Relaxed structures from a DFT study of these cases:
- Al on Ga's site with added H near the interface of amorphous Al2O3 on β-Ga2O3(-201)
- Al on Ga's site near the interface of amorphous Al2O3 on β-Ga2O3(-201)

They can include metastable forms and reference structures, such as a clean host or a free molecule. Learned potentials proposed many of the starting structures, and made any amorphous part.

A periodic cell (Al49Ga59HO162, charge +1), relaxed in r2SCAN:
271
Lattice="10.5862 0 0 0.3246 10.5813 0 0 0 25.3893" pbc="T T T"
Al 0.455 9.946 0.026
Ga 5.966 8.683 0.126
Ga 3.668 6.674 0.202
Ga 9.88 2.265 0.345
Ga 7.827 0.145 0.416
Ga 1.672 4.257 0.422
O 3.358 4.874 0.833
O 5.433 6.948 0.812
O 0.981 2.701 1.118
O 0.379 5.529 1.077
O 7.591 9.086 1.056
O 4.755 9.963 1.118
O 9.589 0.479 1.19
O 6.185 4.021 1.18
O 8.37 6.136 1.166
O 6.645 1.429 1.277
O 3.874 1.929 1.256
O 2.611 7.697 1.296
O 10.48 8.501 1.312
O 1.845 10.445 1.325
O 8.799 3.386 1.413
Ga 6.441 5.884 2.035
Ga 4.331 3.767 2.056
Ga 2.08 1.617 2.243
Ga 1.022 7.195 2.224
Ga 8.681 8.026 2.186
Ga 3.203 9.289 2.164
Ga 5.075 0.777 2.415
Ga 7.272 2.886 2.478
Ga 9.358 4.953 2.467
Ga 10.845 10.122 2.63
O 2.785 3.237 3.226
O 4.909 5.291 3.171
O 7.112 7.353 3.174
O 3.317 0.406 3.316
O 9.88 6.715 3.259
O 5.52 2.503 3.352
O 7.649 4.633 3.369
O 2.041 6.047 3.428
O 4.282 8.213 3.43
O 1.49 8.84 3.407
O 0.636 1.085 3.51
O 9.27 9.437 3.465
O 6.457 10.255 3.537
O 8.315 1.761 3.626
O 10.481 3.93 3.579
Ga 3.755 6.532 3.922
Ga 1.599 4.378 4.047
Ga 5.987 8.534 4.033
Ga 7.808 0.08 4.169
Ga 10.001 2.257 4.165
H 3.901 4.084 5.014
Ga 9.757 6.887 5.127
Ga 3.178 0.534 5.168
Ga 5.529 2.485 5.188
Ga 7.568 4.778 5.214
Ga 1.382 8.95 5.244
O 9.278 5.206 5.733
O 0.862 7.266 5.728
O 4.899 0.9 5.75
O 7.117 3.085 5.792
O 3.068 9.433 5.756
O 4.233 3.739 5.86
O 1.575 4.437 5.934
O 3.675 6.544 5.854
O 8.615 8.06 5.948
O 5.862 8.69 5.921
O 7.695 0.257 6.012
O 2.102 1.75 6.021
O 9.897 2.391 6.018
O 6.408 5.953 5.967
O 10.799 10.168 5.978
Ga 1.914 6.216 6.931
Ga 0.518 1.121 6.989
Al 2.597 3.233 7.044
Ga 10.287 4.139 7
Ga 4.875 5.457 7.027
Ga 7.077 7.489 6.969
Ga 4.104 8.378 6.96
Ga 9.251 9.583 7
Ga 6.276 10.455 7.013
Ga 8.133 2.011 7.055
O 3.13 4.935 7.943
O 2.546 7.752 7.946
O 9.336 0.771 8.017
O 6.542 1.447 8.007
O 0.97 2.924 7.998
O 8.749 3.565 8.035
O 0.373 5.651 7.987
O 5.278 7.136 7.996
O 7.475 9.219 8.004
O 4.719 9.9 8.001
O 3.716 2.229 8.136
O 1.559 0.051 8.205
O 5.9 4.3 8.167
O 8.104 6.408 8.205
O 10.298 8.505 8.206
Ga 3.243 0.539 8.755
Ga 5.393 2.641 8.797
Ga 7.581 4.753 8.81
Ga 9.798 6.836 8.796
Ga 1.406 8.945 8.777
Ga 2.986 5.146 9.844
Ga 9.207 0.909 9.883
Ga 0.794 3.051 9.871
Ga 5.177 7.263 9.878
Ga 7.359 9.363 9.877
O 0.326 1.355 10.39
O 2.506 3.463 10.385
O 4.685 5.574 10.394
O 6.879 7.676 10.413
O 9.058 9.799 10.404
O 3.133 0.657 10.609
O 8.04 2.117 10.62
O 5.294 2.774 10.645
O 10.213 4.249 10.613
O 1.833 6.343 10.63
O 4.003 8.453 10.607
O 1.267 9.091 10.627
O 6.192 10.58 10.6
O 7.467 4.89 10.664
O 9.677 6.989 10.654
Ga 1.361 0.285 11.629
Ga 6.488 1.532 11.649
Ga 4.646 9.996 11.625
Ga 3.536 2.416 11.668
Ga 8.669 3.66 11.66
Ga 5.701 4.533 11.709
Ga 0.266 5.769 11.68
Ga 7.897 6.632 11.717
Ga 2.458 7.875 11.659
Ga 10.093 8.736 11.668
O 1.987 1.818 12.629
O 10.711 10.292 12.618
O 4.737 1.176 12.706
O 6.931 3.298 12.728
O 4.129 3.966 12.653
O 6.318 6.076 12.688
O 8.533 8.178 12.658
O 2.883 9.621 12.658
O 7.531 0.445 12.823
O 9.723 2.579 12.817
O 1.308 4.679 12.832
O 9.119 5.414 12.763
O 0.695 7.535 12.773
O 5.692 8.913 12.815
O 3.47 6.846 12.927
Ga 9.225 0.904 13.354
Ga 0.825 3.008 13.396
Ga 7.371 9.355 13.418
Ga 2.969 5.157 13.458
Ga 5.161 7.281 13.467
Al 2.794 9.741 14.434
Al 4.671 1.212 14.518
Al 6.888 3.383 14.533
Al 9.139 5.497 14.595
Al 0.566 7.645 14.598
O 4.455 10.152 14.929
O 6.301 1.759 14.987
O 1.298 0.257 15.136
O 8.548 3.873 15.063
O 0.192 5.974 15.102
O 2.169 8.24 15.149
O 9.087 0.987 15.184
O 0.741 2.928 15.22
O 5.667 4.535 15.199
O 3.527 2.313 15.347
O 2.882 5.055 15.262
O 8.011 6.682 15.304
O 5.333 7.378 15.307
O 7.265 9.495 15.253
O 9.988 8.76 15.39
Al 6.434 6.075 15.918
Al 1.858 1.723 16.01
Al 7.306 0.68 16.115
Al 4.065 3.901 16.096
Al 9.641 2.738 16.214
Al 5.561 9.059 16.165
Al 10.5 10.359 16.174
Al 1.358 5.159 16.444
Al 8.46 8.299 16.425
Al 2.343 8.314 16.96
O 5.644 0.137 17.055
O 0.11 1.381 17.121
O 7.969 2.261 17.061
O 10.473 4.182 17.183
O 8.723 10.205 17.233
O 1.503 6.787 17.338
O 6.746 8.082 17.333
O 3.951 9.054 17.255
O 2.645 4.172 17.425
O 6.932 5.248 17.387
O 1.041 9.462 17.448
O 2.608 1.042 17.546
O 5.092 3.518 17.66
O 9.308 7.193 17.698
Al 4.095 0.147 17.918
Al 6.971 3.405 18.088
Al 1.08 0.432 18.285
Al 8.209 5.942 18.36
Al 3.807 4.113 18.721
Al 0.324 7.422 18.685
Al 7.786 0.538 18.818
Al 10.212 4.102 18.916
O 8.459 4.253 18.986
Al 6.62 8.268 19.109
O 6.617 1.915 19.168
O 10.698 5.746 19.553
O 2.098 7.904 19.626
O 4.365 0.44 19.671
O 4.17 5.557 19.664
O 7.476 6.803 19.718
O 4.919 8.336 19.718
O 7.535 9.632 19.706
O 9.131 0.687 19.897
O 0.457 2.87 19.859
O 10.294 8.584 19.922
O 1.158 0.172 19.956
O 3.485 2.937 20.002
Al 3.602 7.171 20.115
Al 5.211 2.063 20.284
Al 1.935 3.064 20.816
Al 1.224 9.103 20.846
Al 4.404 9.709 20.797
Al 10.52 1.274 20.899
Al 9.048 9.602 20.861
O 5.811 3.716 20.981
Al 5.025 5.295 21.34
Al 0.323 5.82 21.3
Al 7.981 6.492 21.39
O 1.66 4.656 21.669
O 9.238 5.238 21.844
O 4.078 6.858 21.807
O 2.904 9.426 21.773
O 8.635 8.031 21.923
O 10.592 10.24 21.927
O 5.389 1.474 21.988
O 1.567 1.822 21.956
O 0.898 7.322 22.003
O 6.403 6.238 22.079
O 5.526 9.315 22.099
O 9.489 2.21 22.245
O 8.133 10.539 22.333
Al 6.148 0.066 22.754
Al 5.603 3.137 22.767
O 4.287 4.411 22.778
Al 5.476 7.636 22.826
Al 8.888 3.739 22.898
Al 9.253 0.646 23.211
Al 2.642 4.76 23.165
O 7.19 3.708 23.503
Al 3.097 9.409 23.558
Al 1.733 1.719 23.676
Al 0.966 7.373 23.733
Al 8.614 8.3 23.667
O 6.909 7.961 24.003
O 3.048 0.53 24.114
O 2.055 3.406 24.155
O 2.174 6.125 24.226
O 9.852 7.049 24.244
O 4.258 8.149 24.203
O 1.52 8.951 24.273
O 0.234 1.035 24.373
O 5.266 2.425 24.424
O 9.75 4.143 24.423
O 9.403 9.732 24.416
O 6.19 10.498 24.516
O 8.252 1.675 24.69
Al 4.481 0.98 25.148
Al 6.821 2.885 25.146
Al 9.566 5.666 25.293

A periodic cell (Al49Ga59HO162, charge +1), relaxed in r2SCAN:
271
Lattice="10.5862 0 0 0.3246 10.5813 0 0 0 25.3893" pbc="T T T"
Al 0.463 9.934 0.028
Ga 5.974 8.677 0.127
Ga 3.682 6.657 0.212
Ga 9.883 2.257 0.344
Ga 7.833 0.141 0.423
Ga 1.692 4.235 0.438
O 3.378 4.856 0.833
O 5.449 6.94 0.798
O 0.987 2.676 1.1
O 0.397 5.514 1.078
O 7.603 9.077 1.052
O 4.767 9.946 1.117
O 9.597 0.468 1.188
O 3.886 1.907 1.246
O 6.209 4.013 1.166
O 8.389 6.131 1.166
O 6.655 1.424 1.281
O 2.618 7.686 1.292
O 10.492 8.49 1.314
O 1.854 10.429 1.322
O 8.822 3.378 1.424
Ga 6.463 5.878 2.02
Ga 4.346 3.756 2.084
Ga 2.087 1.598 2.229
Ga 1.042 7.18 2.236
Ga 8.697 8.02 2.183
Ga 3.219 9.271 2.166
Ga 5.077 0.785 2.42
Ga 7.275 2.89 2.482
Ga 9.389 4.941 2.472
Ga 10.852 10.111 2.629
O 4.947 5.297 3.143
O 2.778 3.2 3.178
O 7.13 7.351 3.168
O 3.324 0.384 3.311
O 5.51 2.521 3.349
O 9.898 6.712 3.258
O 7.673 4.632 3.36
O 2.071 6.03 3.438
O 4.287 8.188 3.435
O 1.497 8.828 3.408
O 0.646 1.07 3.51
O 9.272 9.439 3.468
O 6.456 10.255 3.534
O 8.328 1.766 3.618
O 10.524 3.933 3.585
Ga 3.787 6.491 3.943
Ga 5.994 8.528 4.012
Ga 10.017 2.261 4.14
Ga 1.667 4.351 4.06
Ga 7.804 0.094 4.153
Ga 9.752 6.891 5.119
Ga 3.198 0.529 5.16
Ga 5.377 2.644 5.199
Ga 7.564 4.768 5.199
Ga 1.388 8.955 5.24
O 9.267 5.215 5.73
O 0.849 7.28 5.742
O 4.894 0.962 5.751
O 7.071 3.089 5.772
O 3.065 9.442 5.773
O 1.534 4.452 5.938
O 3.667 6.585 5.867
O 5.864 8.702 5.905
O 7.699 0.261 6.001
O 2.128 1.746 6.033
O 9.895 2.393 5.999
O 4.199 3.777 6.016
O 6.408 5.951 5.951
O 8.611 8.057 5.954
O 10.809 10.17 5.989
Al 2.659 3.278 6.942
Ga 4.857 5.364 6.935
Ga 1.904 6.229 6.927
Ga 4.107 8.343 6.934
Ga 0.526 1.135 6.976
Ga 8.118 2.024 7.006
Ga 10.298 4.149 6.958
Ga 7.059 7.481 6.959
Ga 9.244 9.588 6.986
Ga 6.271 10.466 6.958
O 9.327 0.785 8.003
O 6.542 1.438 8.006
O 0.976 2.93 7.975
O 8.762 3.562 8.029
O 3.084 4.974 7.967
O 0.362 5.654 8.001
O 5.276 7.118 7.974
O 2.542 7.754 7.972
O 7.464 9.229 7.991
O 4.727 9.898 7.984
O 1.55 0.065 8.227
O 5.9 4.319 8.222
O 8.092 6.42 8.215
O 10.28 8.522 8.219
O 3.639 2.283 8.32
Ga 3.25 0.485 8.765
Ga 5.433 2.642 8.793
Ga 7.593 4.757 8.801
Ga 9.787 6.846 8.788
Ga 1.392 8.952 8.768
H 2.99 2.946 9.446
Ga 0.673 3.072 9.798
Ga 2.966 5.271 9.8
Ga 5.178 7.273 9.838
Ga 9.183 0.913 9.857
Ga 7.344 9.375 9.85
O 2.528 3.437 10.243
O 0.301 1.381 10.385
O 4.656 5.601 10.412
O 6.864 7.695 10.416
O 9.036 9.815 10.409
O 5.858 0.003 10.61
O 3.134 0.664 10.627
O 8.03 2.129 10.62
O 10.2 4.274 10.627
O 3.999 8.454 10.604
O 1.26 9.106 10.628
O 5.275 2.767 10.658
O 7.461 4.898 10.669
O 1.805 6.36 10.656
O 9.663 7.003 10.656
Ga 1.35 0.295 11.613
Ga 4.648 9.976 11.629
Ga 6.497 1.529 11.652
Ga 8.647 3.671 11.673
Ga 5.693 4.543 11.695
Ga 0.236 5.8 11.708
Ga 7.881 6.647 11.708
Ga 2.45 7.899 11.671
Ga 10.078 8.751 11.661
Ga 3.584 2.369 11.764
O 1.971 1.846 12.6
O 4.103 3.979 12.63
O 10.709 10.306 12.611
O 4.747 1.163 12.746
O 6.917 3.301 12.732
O 6.311 6.075 12.688
O 8.528 8.182 12.662
O 2.878 9.631 12.662
O 7.528 0.448 12.831
O 9.712 2.588 12.818
O 1.318 4.67 12.787
O 9.113 5.423 12.769
O 0.685 7.545 12.781
O 5.689 8.911 12.826
O 3.461 6.858 12.934
Ga 9.222 0.909 13.358
Ga 0.809 3.022 13.398
Ga 7.37 9.356 13.427
Ga 2.955 5.172 13.459
Ga 5.158 7.278 13.475
Al 2.79 9.738 14.44
Al 6.885 3.387 14.54
Al 4.682 1.194 14.563
Al 9.132 5.503 14.602
Al 0.56 7.649 14.608
O 4.451 10.136 14.937
O 6.308 1.762 14.998
O 1.297 0.265 15.128
O 8.546 3.878 15.061
O 0.192 5.971 15.093
O 9.089 0.988 15.187
O 0.741 2.934 15.217
O 5.661 4.537 15.2
O 2.164 8.242 15.157
O 3.527 2.311 15.349
O 2.874 5.049 15.258
O 8.006 6.686 15.309
O 5.328 7.374 15.315
O 7.263 9.497 15.26
O 9.983 8.763 15.396
Al 6.431 6.075 15.928
Al 1.852 1.724 16.015
Al 7.309 0.684 16.126
Al 4.062 3.9 16.1
Al 9.637 2.743 16.219
Al 5.557 9.054 16.175
Al 10.499 10.361 16.178
Al 1.355 5.157 16.449
Al 8.457 8.3 16.436
O 5.631 0.142 17.046
Al 2.338 8.315 16.973
O 0.114 1.387 17.118
O 7.972 2.269 17.057
O 10.473 4.182 17.185
O 8.721 10.209 17.24
O 1.494 6.786 17.334
O 6.744 8.083 17.34
O 3.948 9.051 17.262
O 2.65 4.173 17.423
O 6.934 5.245 17.391
O 1.041 9.473 17.444
O 2.606 1.042 17.546
O 5.093 3.514 17.659
O 9.307 7.189 17.701
Al 4.09 0.144 17.925
Al 6.973 3.401 18.094
Al 1.077 0.437 18.292
Al 8.212 5.936 18.368
Al 3.81 4.109 18.724
Al 0.324 7.41 18.695
Al 7.792 0.528 18.835
Al 10.215 4.095 18.922
O 8.462 4.245 18.988
Al 6.623 8.261 19.12
O 6.622 1.904 19.164
O 10.701 5.737 19.557
O 2.101 7.897 19.615
O 4.369 0.435 19.672
O 4.173 5.554 19.661
O 7.481 6.796 19.724
O 4.92 8.332 19.717
O 7.542 9.623 19.712
O 9.145 0.68 19.896
O 0.467 2.861 19.856
O 10.298 8.577 19.923
O 1.168 0.164 19.959
O 3.487 2.929 19.998
Al 3.604 7.167 20.117
Al 5.215 2.056 20.284
Al 1.941 3.058 20.822
Al 4.411 9.704 20.802
Al 10.53 1.265 20.909
Al 1.23 9.094 20.851
Al 9.056 9.593 20.873
O 5.815 3.71 20.971
Al 5.03 5.289 21.341
Al 0.328 5.811 21.307
Al 7.987 6.485 21.399
O 1.665 4.648 21.672
O 9.243 5.229 21.842
O 4.085 6.851 21.804
O 2.911 9.415 21.772
O 8.644 8.023 21.929
O 10.6 10.229 21.927
O 5.397 1.465 21.982
O 1.573 1.813 21.958
O 0.907 7.316 22.001
O 6.407 6.229 22.08
O 5.539 9.307 22.095
O 9.497 2.201 22.244
O 8.142 10.538 22.327
Al 6.158 0.059 22.754
Al 5.609 3.127 22.765
O 4.291 4.399 22.77
Al 5.483 7.63 22.831
Al 8.893 3.728 22.9
Al 9.261 0.637 23.218
Al 2.649 4.75 23.171
O 7.195 3.696 23.495
Al 3.104 9.399 23.561
Al 1.74 1.709 23.681
Al 0.979 7.362 23.735
Al 8.625 8.285 23.677
O 6.918 7.953 24.001
O 3.056 0.52 24.109
O 2.063 3.396 24.157
O 2.189 6.119 24.223
O 9.866 7.035 24.244
O 4.266 8.143 24.198
O 1.527 8.943 24.27
O 0.239 1.021 24.367
O 5.273 2.412 24.416
O 9.754 4.133 24.42
O 9.411 9.722 24.413
O 6.2 10.49 24.514
O 8.258 1.667 24.689
Al 4.49 0.966 25.148
Al 6.823 2.878 25.146
Al 9.582 5.652 25.297

A periodic cell (Al49Ga59HO162, charge +1), relaxed in HSE06:
271
Lattice="10.5862 0 0 0.3246 10.5813 0 0 0 25.3893" pbc="T T T"
Al 0.463 9.939 0.025
Ga 5.972 8.685 0.117
Ga 3.675 6.663 0.21
Ga 9.878 2.26 0.348
Ga 7.837 0.147 0.426
Ga 1.686 4.24 0.431
O 3.371 4.86 0.824
O 5.445 6.947 0.782
O 7.603 9.083 1.038
O 0.986 2.678 1.087
O 0.394 5.518 1.073
O 4.764 9.952 1.116
O 9.598 0.471 1.182
O 3.886 1.908 1.244
O 6.207 4.013 1.163
O 8.389 6.134 1.168
O 6.652 1.429 1.277
O 2.617 7.688 1.299
O 10.489 8.496 1.319
O 1.85 10.431 1.326
O 8.823 3.381 1.43
Ga 6.454 5.889 2.009
Ga 4.34 3.762 2.075
Ga 2.08 1.604 2.227
Ga 1.038 7.188 2.238
Ga 8.691 8.029 2.18
Ga 3.217 9.278 2.16
Ga 5.072 0.793 2.416
Ga 7.269 2.899 2.477
Ga 9.381 4.947 2.471
Ga 10.848 10.113 2.626
O 4.938 5.31 3.124
O 2.768 3.211 3.163
O 7.119 7.364 3.151
O 3.318 0.393 3.311
O 5.505 2.527 3.347
O 9.893 6.718 3.26
O 7.668 4.637 3.361
O 2.067 6.035 3.439
O 4.283 8.193 3.435
O 1.487 8.835 3.411
O 0.632 1.08 3.498
O 9.261 9.454 3.455
O 6.451 10.261 3.53
O 8.32 1.774 3.619
O 10.52 3.939 3.584
Ga 3.782 6.497 3.939
Ga 5.988 8.536 4.006
Ga 10.008 2.269 4.138
Ga 1.662 4.356 4.056
Ga 7.796 0.104 4.152
Ga 9.756 6.886 5.122
Ga 3.202 0.526 5.161
Ga 5.379 2.641 5.199
Ga 7.566 4.763 5.2
Ga 1.39 8.953 5.242
O 4.897 0.958 5.744
O 9.268 5.212 5.727
O 0.852 7.279 5.739
O 7.071 3.088 5.77
O 3.066 9.44 5.769
O 1.539 4.449 5.935
O 3.671 6.581 5.864
O 5.868 8.698 5.902
O 7.7 0.257 6
O 2.133 1.74 6.042
O 9.897 2.39 5.998
O 4.204 3.771 6.026
O 6.416 5.942 5.964
O 8.619 8.05 5.963
O 10.815 10.164 6
Al 2.659 3.277 6.942
Ga 4.857 5.362 6.936
Ga 1.905 6.228 6.927
Ga 4.107 8.343 6.933
Ga 0.527 1.134 6.976
Ga 8.117 2.024 7.008
Ga 10.297 4.147 6.959
Ga 7.06 7.481 6.958
Ga 9.245 9.587 6.986
Ga 6.272 10.466 6.959
O 9.323 0.788 8.005
O 6.535 1.443 7.998
O 0.973 2.932 7.976
O 8.755 3.567 8.02
O 3.081 4.978 7.969
O 0.356 5.658 7.991
O 5.273 7.12 7.976
O 2.537 7.76 7.962
O 7.462 9.23 7.993
O 4.722 9.904 7.974
O 1.55 0.064 8.231
O 5.899 4.317 8.228
O 8.092 6.42 8.22
O 10.28 8.522 8.223
O 3.639 2.281 8.324
Ga 3.248 0.487 8.765
Ga 5.429 2.643 8.793
Ga 7.591 4.758 8.802
Ga 9.786 6.847 8.788
Ga 1.391 8.953 8.768
H 2.987 2.947 9.449
Ga 0.678 3.065 9.801
Ga 2.971 5.264 9.804
Ga 5.184 7.264 9.84
Ga 9.188 0.905 9.86
Ga 7.351 9.366 9.854
O 2.529 3.434 10.238
O 0.305 1.375 10.382
O 4.662 5.594 10.409
O 6.868 7.688 10.416
O 9.04 9.808 10.408
O 3.142 0.653 10.629
O 8.04 2.116 10.633
O 10.209 4.261 10.639
O 4.009 8.439 10.619
O 1.268 9.096 10.63
O 6.192 10.571 10.625
O 5.281 2.755 10.661
O 7.468 4.888 10.671
O 1.816 6.348 10.672
O 9.672 6.995 10.657
Ga 1.354 0.289 11.614
Ga 4.654 9.966 11.633
Ga 6.503 1.52 11.657
Ga 8.651 3.663 11.677
Ga 5.697 4.537 11.698
Ga 0.239 5.794 11.713
Ga 7.885 6.641 11.711
Ga 2.456 7.891 11.678
Ga 10.082 8.745 11.664
Ga 3.594 2.357 11.771
O 1.971 1.847 12.589
O 4.1 3.978 12.619
O 10.707 10.306 12.601
O 6.919 3.299 12.737
O 6.31 6.073 12.682
O 8.526 8.182 12.655
O 2.88 9.626 12.665
O 7.532 0.443 12.84
O 4.75 1.159 12.756
O 9.714 2.581 12.824
O 1.317 4.666 12.8
O 9.116 5.422 12.772
O 0.685 7.544 12.787
O 5.692 8.906 12.836
O 3.465 6.851 12.946
Ga 9.225 0.904 13.361
Ga 0.811 3.015 13.398
Ga 7.372 9.353 13.431
Ga 2.956 5.165 13.461
Ga 5.163 7.273 13.478
Al 2.794 9.731 14.443
Al 6.891 3.381 14.545
Al 4.688 1.187 14.574
Al 9.139 5.499 14.605
Al 0.56 7.648 14.615
O 4.452 10.131 14.94
O 6.313 1.758 15.002
O 1.301 0.254 15.129
O 8.552 3.876 15.062
O 0.196 5.971 15.099
O 9.093 0.98 15.189
O 0.742 2.913 15.214
O 5.668 4.53 15.206
O 2.162 8.24 15.162
O 2.875 5.033 15.258
O 8.014 6.679 15.314
O 5.344 7.369 15.315
O 7.269 9.492 15.264
O 3.532 2.302 15.361
O 9.984 8.76 15.404
Al 6.441 6.068 15.927
Al 1.853 1.71 16.015
Al 7.315 0.681 16.129
Al 4.064 3.895 16.112
Al 9.646 2.737 16.218
Al 5.565 9.049 16.178
Al 10.501 10.359 16.181
Al 8.458 8.3 16.441
Al 1.367 5.159 16.456
O 5.629 0.135 17.043
Al 2.336 8.318 16.976
O 0.117 1.38 17.117
O 7.977 2.272 17.05
O 10.492 4.173 17.184
O 8.719 10.213 17.246
O 1.494 6.79 17.338
O 6.75 8.084 17.345
O 3.949 9.046 17.26
O 2.669 4.191 17.43
O 6.935 5.247 17.393
O 1.04 9.472 17.446
O 2.605 1.031 17.545
O 5.099 3.52 17.667
O 9.307 7.191 17.707
Al 4.09 0.135 17.921
Al 6.979 3.402 18.087
Al 1.078 0.434 18.291
Al 8.209 5.941 18.367
Al 3.821 4.117 18.734
Al 0.325 7.41 18.699
Al 7.79 0.525 18.84
Al 10.218 4.1 18.918
O 8.467 4.251 18.973
Al 6.627 8.262 19.123
O 6.626 1.908 19.16
O 10.697 5.74 19.559
O 2.105 7.901 19.616
O 4.369 0.437 19.666
O 4.173 5.561 19.672
O 7.479 6.797 19.726
O 4.923 8.337 19.716
O 7.546 9.622 19.715
O 9.138 0.678 19.905
O 0.46 2.867 19.858
O 10.305 8.579 19.923
O 1.161 0.171 19.957
O 3.483 2.934 19.999
Al 3.607 7.174 20.125
Al 5.216 2.06 20.28
Al 1.934 3.061 20.819
Al 1.232 9.1 20.843
Al 4.412 9.709 20.798
Al 10.524 1.268 20.912
Al 9.061 9.593 20.874
O 5.806 3.711 20.972
Al 5.026 5.293 21.346
Al 0.32 5.81 21.308
Al 7.984 6.485 21.401
O 1.66 4.65 21.668
O 9.236 5.226 21.842
O 4.09 6.857 21.806
O 2.912 9.418 21.764
O 8.649 8.02 21.923
O 10.599 10.231 21.925
O 5.408 1.466 21.975
O 1.563 1.82 21.956
O 0.905 7.309 22.002
O 6.405 6.234 22.08
O 5.534 9.316 22.092
O 9.49 2.2 22.249
O 8.143 10.524 22.34
Al 6.157 0.06 22.755
Al 5.603 3.127 22.762
O 4.285 4.401 22.768
Al 5.482 7.64 22.825
Al 8.885 3.726 22.906
Al 9.262 0.637 23.219
Al 2.644 4.755 23.166
O 7.187 3.688 23.494
Al 3.103 9.403 23.554
Al 1.731 1.715 23.677
Al 0.975 7.366 23.731
Al 8.624 8.301 23.666
O 6.917 7.969 23.989
O 3.048 0.526 24.104
O 2.051 3.405 24.149
O 2.189 6.125 24.218
O 9.862 7.044 24.242
O 4.264 8.151 24.191
O 1.528 8.945 24.267
O 0.235 1.025 24.366
O 5.267 2.41 24.41
O 9.738 4.144 24.422
O 9.416 9.726 24.414
O 6.187 10.493 24.51
O 8.256 1.67 24.694
Al 4.483 0.967 25.145
Al 6.814 2.871 25.143
Al 9.58 5.662 25.296
